First-principles data

HSEsol gives monoclinic Ti$_{2}$ZrHfO$_{8}$ [#6] (remark: doubtful: it includes the strain energy of another functional's geometry) a mixing enthalpy with respect to P21/m ZrTiO$_{4}$ and P21/m HfTiO$_{4}$ of 0.179 meV/atom. r²SCAN+D3(BJ) predicts that a sheet of β-InSe [#194] (1-layer) has a ΔE$_{f}$ of -0.61 eV/atom. DFT (LDA) gives the rhombohedral Zn$_{2}$SSe(11-20) surface [#160] (5.8-Å-thick slab) a calculated band gap of 2.02 eV. MEAM (force field) predicts that the cubic NbC(110) surface (9.4-Å-thick slab) has an E$_{surf}$ of 2.63 J m-2. As measured, NbC (Fm-3m) has a mean surface energy of 2.35 J/m². r²SCAN+rVV10 gives the ullmannite-type PdSbS(001) surface [#198] (6.3-Å-thick slab) a calculated band gap of 0.00 eV. DFT-PBEsol gives the (10-11) surface of Ta2NbC3 [P-62m] (10.0 Å film) a work function φ of 4.81 eV. revPBE gives a (11-20) film of Ta$_{2}$BP (ca. 8 Å thick, in the ordered crystal's own setting) a work function φ of 4.27 eV. r²SCAN+SOC predicts that body-centered cubic Mo has a DOS near E$_{F}$ (about ±0.2 eV) of 0.563 states/eV per atom and a mean Fermi velocity ⟨v$_{F}$⟩ of 8.286 10⁵ m/s. MACE-MPA-0 (machine-learned potential) predicts that the orthorhombic NiFeB(110) surface [#69] (5.3-Å-thick slab) has an E$_{surf}$ of 2.59 J m-2. GW (G0W0@PBEsol) gives zinc blende AlAs [#216] a calculated band gap of 1.92 eV. Measurements on it find a band gap of 2.15 eV (300 K). DFT-PBEsol gives the orthorhombic TiHfGe$_{2}$Si$_{2}$(110) surface [#22] (4.3-Å-thick slab) an E$_{surf}$ of 1.91 J m-2. PBE+D3(BJ) gives Br substituting for Se in SbSeI [Pnma] (1 in 8) a substitutional energy of 0.44 eV. PBE+D3(BJ) gives the Pb$_\text{In}$ defect in thortveitite-type In$_{2}$Ge$_{2}$O$_{7}$ [#12] (substituted fraction x = 1/6) a total magnetization of the cell of 0.926 μB and a largest on-site spin moment of 0.293 μB. RPBE gives the hexagonal NbSi$_{2}$(0001) surface (11.0-Å-thick slab) a DOS near E$_{F}$ (about ±0.2 eV) of 0.790 states/eV per atom. DFT-PBEsol gives the neutral v$_\text{Zr}$ defect in tetragonal Al$_{6}$VZr [#123] (supercell size: 32 atoms) an average outward breathing displacement of the defect's nearest neighbours of -0.070 Å and a largest atomic shift in the host crystal of 0.102 Å. DFT-PBE gives the tetragonal RbCsFCl(110) surface [#99] (6.3-Å-thick slab) an E$_{surf}$ of 0.09 J m-2.